First-principles data

- OH-terminated m-ZrO2(-111) (4.5 bridging OH nm⁻²), surface Zr atom (bonded to 6 O; 1.3 Å below the adsorbate-free surface's top heavy atom) beside the adsorbed product of the step O-H* + (O)2Zr(C5H5)(NMe2)* → (O)3Zr(C5H5)* + HNMe2 (earlier: ZrCp(NMe2)3 binds at O-H and loses NMe2 as HNMe2, then the grafted group loses NMe2 as HNMe2 to another O-H), surface concentration Γ = 0.75 nm⁻²: r2SCAN ΔSCF on r2SCAN+rVV10 geometries (remark: its lab check passed, but had no case like this; the product may have lower forms; less sure for a transition metal in a compound) E_B(Zr 3d5/2) − E_B(substrate Zr 3d5/2) -0.07 eV, Zr 3d5/2 initial-state shift vs. the substrate line -0.19 eV, final-state contribution to the Zr 3d5/2 core-level shift relative to the substrate peak 0.12 eV
- the aqueous cleavage of the Si-Br bond of Si(SiH3)3-Br (a cluster model of silicon after a halogen's etch) by F⁻, 6 further explicit waters, etchant at 1 mol/L, associative path: LC-ωPBE-D3(BJ)/SMD//B3LYP-D4 (remark: this method missed its lab check) Gibbs free energy of the reactant complex relative to the separated reactants at 25 °C 26.5 kJ/mol, Gibbs free energy of the intermediate (adduct) relative to the separated reactants at 25 °C -25.0 kJ/mol, Gibbs free energy of the product complex relative to the separated reactants at 25 °C -43.4 kJ/mol
- clean anatase TiO2(101), F atom (bonded to C, and to Ti of the surface) of intact adsorbed octafluorocyclobutane, surface concentration Γ = 0.86 nm⁻²: r2SCAN+rVV10 interatomic distance between bonded F and C atoms 1.36 angstrom, adsorbate–surface F–Ti bond length 2.44 angstrom, height along the surface normal, measured from the adsorbate-free slab's topmost heavy atom 1.5 angstrom
- OH-terminated m-HfO2(001) (7.6 bridging OH nm⁻²), Al atom (in AlCl2; bonded to 2 Cl, and to 3 O of the surface) of reacted AlCl3 (split into AlCl2 (on Hf and O) and Cl (on Hf)), surface concentration Γ = 0.95 nm⁻²: r2SCAN ΔSCF on r2SCAN+rVV10 geometries (remark: its lab check passed, but had no case like this; its calibration, in a metal, may not carry over; other products may be lower) E_B(Al 2p3/2) (adsorbate-free surface E_vac = 0, calibrated to one experimental line) 79.65 eV
- α-aluminum(III) oxide (R-3c, no. 167), Mg_{Al}-Ca_{Al} associate, charge -1, spin 1/2, about C1 symmetry, nucleus: Ca with 6 O at 2.08 to 2.33 Å, part of the defect, 2.12 Å from the atom with the most spin: HSE06 hybrid DFT ⁴³Ca nuclear quadrupole coupling constant -4.93 MHz, EFG asymmetry (V_xx − V_yy)/V_zz 0.42, N↑ − N↓ in the atom's Voronoi cell 0.018 electrons, l = 0 projected spin population in the atom's PAW sphere 0.004 electrons, spin-up minus spin-down p occupation in the atom's PAW sphere 0.007 electrons, integrated d spin density inside the atomic PAW sphere 0.010 electrons
- hydroxylated hexagonal La2O3(0001), with 10.0 OH per nm², surface O atom (bonded to 5 La; 3.3 Å below the adsorbate-free surface's top heavy atom) beside the adsorbed product of the step O-H* + AlMe3 → O-AlMe2* + CH4, coverage 0.83 per nm²: r2SCAN+rVV10 (remark: one of several forms of this termination; the surface is metastable, as it has a lower form; the product may have lower forms) min. O-La bond distance 2.44 angstrom, longest O–La bond length 3.01 angstrom
- amorphous Ga-Zn oxide (Ga:Zn = 5:1), O atom (bonded to 3 Ga at 1.85 to 1.94 Å), defect-free, quenched sample 4: r2SCAN meta-GGA (remark: such values missed their lab check; a learned potential made the glass) ¹⁷O quadrupole coupling C_Q (eQV_zz/h) 6.72 MHz, electric-field-gradient (EFG) asymmetry η 0.21
- amorphous Ga2O3, O atom (bonded to 3 Ga; 2.74 Å from the defect) (the higher in coupling of 2 such) at interstitial H (charge -1; as H on metal; nearest metals Ga at 1.6 Å, Ga at 1.8 Å, Ga at 2.8 Å, Ga at 2.8 Å and Ga at 3.0 Å): r2SCAN meta-GGA (remark: such values missed their lab check; a learned potential made the glass; usually not the lowest form at this charge; includes a lasting rearrangement of the glass) ¹⁷O quadrupole coupling C_Q (eQV_zz/h) 6.14 MHz, electric-field-gradient (EFG) asymmetry η 0.61
- clean (111) surface of iridium, band of the twist of NH2 bonded to two Ir (the higher in wavenumber of 2 such; one mode per cell) at the reacting site after the step N2H4 → NH2* + NH2* (N2H4 dissociates at its N-N bond), 1.0 nm² surface cell: rev-vdW-DF2 (remark: such values missed their lab check in r2SCAN+rVV10; the product may have lower forms) harmonic normal-mode frequency 793 1/cm
- rutile GeO2 (P42/mnm), Ni on Ge's site, charge 0, atom: Ge with 6 O at 1.87 to 1.91 Å, 2.9 Å from the defect: HSE06 ΔSCF on r2SCAN geometries (remark: such values missed their lab check) Ge 2p core-electron binding energy shift (ΔCEBE) relative to the pristine lattice -0.13 eV
- heavily doped GaAs (F-43m) with 3.12% substitution of Ga by Sc ([Sc] = 6.9×10²⁰ cm⁻³), periodically doped with neutral impurities, r2SCAN cell parameters from before doping, excluding SOC: r2SCAN meta-GGA (remark: not checked against measurements) energy of the L-point electron valley measured from the conduction-band edge, without doping 0.409 eV, dopant-induced change in the L-valley offset from the conduction band edge -0.008 eV
- reaction of adsorbed H2O with adsorbed F to give adsorbed HF and adsorbed OH on Ru(0001) pre-covered with 11.8 F atoms per nm², supercell area of 1.02 nm²: optB88-vdW//rev-vdW-DF2 (remark: not checked against measurements; an adsorbed state may be short-lived) ΔE_rxn (species adsorbed separately) 0.48 eV
- β-Si3N4 (P63/m), Al on Si's site next to C on Si's site, net spin 2 μB at charge +1 and 1 μB at charge 0: r2SCAN meta-GGA (remark: the same atoms are lower as another defect; one charge would lose its carrier to a band; from an extrapolated curve; such values missed their lab check) structural relaxation energy of the q = +1 state from the atomic positions of the q = 0 state 0.61 eV, HR factor, q = +1, starting at the q = 0 geometry 11
- SiH3CH3* → SiH2CH3* + H* on Ru/Si-terminated CsCl-type RuSi(110) with 14.4 Si/nm² preadsorbed, supercell area of 0.97 nm²: rev-vdW-DF2 Si–H distance in the transition state, breaking bond 1.67 angstrom, magnitude of the TS imaginary frequency with the slab atoms held fixed 266 1/cm, net charge on the adsorbate at the saddle point (Bader partitioning) -0.24 e, ΔZPE‡ (forward) -0.06 eV
- formation of Mo(NH)(CO)4* and H* from Mo(NH2)(CO)4* on the Mo/N-terminated β-Mo2N(001) slab: harmonic transition-state theory on r2SCAN+rVV10//rev-vdW-DF2 (remark: the same calculation in rev-vdW-DF2 missed its lab check on barriers; the barrier may be far too high, as the path may not begin at the reactant's lowest pose) common logarithm of the rate constant of the back reaction in s⁻¹ per site, at 300 °C and unit coverages 1.6
- ZrSiO4 (I41/amd), vacancy of O next to a vacancy of Si, charge -1, spin 1/2, about C1 symmetry, nucleus: Zr with 8 O at 2.07 to 2.28 Å, 2.07 Å from the atom with the most spin: PBEsol on HSE06 geometries (remark: this charge is never the stable one; the isotropic part lacks core polarization) b(⁹¹Zr) (axial hf coupling, A∥ = a + 2b) -3.18 MHz
- AlN(10-10), with one NH2 on each top Al and one H on each top N, surface N atom (bonded to 2 H and Al, and to B of the adsorbate; donating 2 H bonds to N; 0.1 Å above the adsorbate-free surface's top heavy atom) beside intact adsorbed BCl3, coverage 1.08 per nm²: HSE06 ΔSCF on r2SCAN+rVV10 geometries (remark: its lab check passed, but had no case like this) E_B(N 1s) (adsorbate-free surface E_vac = 0, calibrated to one experimental line) 403.81 eV, E_B(N 1s) − E_B(substrate N 1s) 2.87 eV
- orthorhombic antipolar Hf0.5Zr0.5O2 (space group No. 61, Pbca) containing zinc on 6.25% and tungsten on 6.25% of its cation sites, zero external stress, random alloy modelled by one Hf14Zr14Zn2W2O64 SQS: r2SCAN+rVV10 average effective coordination number of W 6.6, average bond distance of W to its bonded neighbors 1.979 angstrom, average effective coordination number of O 3.3, average bond distance of O to its bonded neighbors 2.118 angstrom
- amorphous In-Ga-Zn oxide (In:Ga:Zn = 2:3:1), O atom (of those within 4 Å) whose 1s level changes most at an O vacancy (charge 0): HSE06 ΔSCF on r2SCAN geometries (remark: not checked against measurements; a learned potential made the glass; some sites may ionize in a larger cell; some sites include a lasting rearrangement of the glass) mean shift in O 1s core-electron binding energy (ΔCEBE) across 32 sites, measured from the oxygen average in the defect-free film -0.16 eV, ΔBE(O 1s) relative to the O mean in the defect-free film (min of 32 sites) -1.08 eV, O 1s BE shift vs. the defect-free film's O mean (highest of 32 sites) 1.30 eV, 1σ scatter in ΔE_B(O 1s) over 32 sites 0.56 eV, average O 1s BE shift for the 6 sites with 2 In and 1 Ga nearest neighbors (vs. the O mean in the defect-free film) -0.56 eV, mean O 1s binding energy of the 3 sites bound to 2 In, 1 Ga and 1 Zn minus that of all O atoms in the defect-free film 0.06 eV
- Al-Hf compound Al3Hf (I4/mmm, no. 139), isolated 1.17 nm thick (112) slab, D0_22 structure, 5 atomic layers thick: r2SCAN meta-GGA (remark: not checked against measurements) formation energy per atom relative to the parent bulk crystal at 0 K 0.296 eV per atom, excess energy per unit nominal surface area at 0 K 1.64 J/m2
- trinickel aluminide (Ni3Al) (Pm-3m, no. 221), Br_{i}, lowest-energy site, Br coordinated by 6 Ni, host Ni displaced off-lattice, Br referenced to HBr with H2 as by-product: RPBE on rescaled r2SCAN geometries (remark: not checked against measurements; run without spin, though r2SCAN would give the crystal moments; the small cell strains the interstitial, raising its energy) E_sol (no ZPE) 6.01 eV, E_sol incl. r2SCAN ZPE 6.03 eV
- gaseous CHFI, name: fluoroiodomethyl radical: binary-encounter-Bethe (BEB) theory on Hartree-Fock orbitals with an ωB97M-V threshold (remark: this method missed its lab check) maximum total electron-impact ionization cross section 7.83 Å²
- cubic scandium sesquioxide (Ia-3, no. 206), Zr_{Sc}-Al_{Sc} associate, charge state -1, C1 symmetry: r2SCAN meta-GGA average distance between the defect Al and its 3 neighbouring O atoms in a supercell of 80 lattice sites sampled at a single k-point 1.928 angstrom, total spin moment m_spin 0 Bohr magnetons
- the aqueous cleavage of the Si-Si bond of SiHF2-SiH3 (a cluster model of silicon) by F⁻ with NH4⁺, 3 further explicit waters, etchant at 1 mol/L, its parts already together, associative path: ωB97M-V/SMD//B3LYP-D4 (remark: this method missed its lab check; in ωB97M-V/SMD it lies below a neighboring minimum, so is no barrier from that side) ΔG(TS3, 2 H transfers) vs. separated reactants at 25 °C 30.0 kJ/mol
- Si (Fd-3m), Cr on Si's site at the Lomer edge dislocation, Burgers vector 1/2⟨110⟩, line along ⟨110⟩, glide plane (001), core structure: 5/7 ring, one defect per 15.4 Å of line: HSE06 on r2SCAN geometries (remark: the same calculation in r2SCAN missed its lab check; may be much too strong, as the cell's other dislocations add to the shear; the crystal between the cell's cores is strongly sheared) binding energy to the dislocation (positive = attractive) at a Fermi level 0.23 eV above the VBM 0.89 eV, binding energy to the dislocation (positive = attractive) at a Fermi level 0.93 eV above the VBM 1.54 eV
- polar orthorhombic (Pca21) HfO2 with Si on 3.12% of the cation sites and Ti on 3.12% of the cation sites, stress-free, one quasi-random Hf30SiTiO64 cell, uniform polarization reversal with the polar and spacer layers swapping roles: r2SCAN meta-GGA (remark: the same calculation in r2SCAN+rVV10 missed its lab check; real films switch at far lower fields) intrinsic coercive field from the maximum slope of the switching path, forward 13.6 MV/cm, homogeneous-switching coercive field from the path's steepest slope, backward 11.3 MV/cm
- carborundum (SiC) (F-43m, no. 216), Al_Si at the perfect screw dislocation, Burgers vector 1/2⟨110⟩, line along ⟨110⟩, core structure: glide set, reconstructed with a double period, one defect per 12.3 Å of line: HSE06 on r2SCAN geometries (remark: not checked against measurements) most stable charge state at the dislocation core with the Fermi level at mid-gap -1 e, thermodynamically stable defect charge state in bulk, midgap Fermi level -1 e, charge transition level ε(+1/-1) at the dislocation core, relative to the bulk VBM 0.95 eV
- AlH(CH3) on Al3Ti(110) with Al termination and an Ti precoverage of 17.9 per nm², supercell area of 1.4 nm²: RPBE//rev-vdW-DF2 (remark: the same calculation in rev-vdW-DF2 missed its lab check on clean surfaces; the program warned about an electronic state) formation energy with respect to solid Al and gas-phase CH4 -1.65 eV, adsorption energy relative to that on the clean surface (positive = destabilized) -1.81 eV
- diffusion of the interstitial C along the coincidence interface of Al-terminated θ-CuAl2(001) with TiN(001), coincidence-site match of 1:4 surface cells, θ = 0°, TiN strain 0.3%, 0.3%: r2SCAN meta-GGA (remark: this method missed its lab check; an idealized interface) defect formation energy at the boundary minus that of the same defect in bulk CuAl2 0.11 eV
- elementary step SiH4* → SiH3* + H* on δ-phase Ni2Si(100) in the b < a < c axis setting (Ni termination) with Si pre-adsorbed at 13.4 per nm², supercell area of 1.05 nm²: rev-vdW-DF2 (remark: this method missed its lab check on clean surfaces' barriers; the surface itself rearranges; it binds differently on the clean surface) ΔE_a,app (covered − clean), with gas-phase reference states 1.90 eV
- OH-terminated α-cristobalite SiO2(101) with 4.9 OH nm⁻² as single silanols, reaction O-Ti(OMe)3* + H2O → O-Ti(OH)(OMe)2* + MeOH (co-reactant's ligand exchange; following O-H* + Ti(OMe)4 → O-Ti(OMe)3* + MeOH; the grafted Ti is bonded to one O and one OH of the surface), cell area 1.63 nm²: transition-state theory on HSE06-D3(BJ)//r2SCAN+rVV10 with a ωB97M-V cluster correction (remark: r2SCAN+rVV10 missed its lab check on barriers; the products lie above the transition state) log10 surface reaction rate constant (s⁻¹, from the adsorbed state, 400 °C) 9.2
- an extra S atom in amorphous MoN, mean over cells, most stable site half filled in equilibrium with ideal triplet S2 gas: PBEsol on rescaled r2SCAN geometries (remark: not checked against measurements; a most stable site has a host atom moved to another place, and a lower one may have been missed; a cell of the glass isn't fully settled; a learned potential made the glass) log₁₀(P_gas/1 bar) at T = 25 °C -46.8, log₁₀(P_gas/1 bar) at T = 100 °C -35.4, log₁₀(P_gas/1 bar) at T = 400 °C -15.3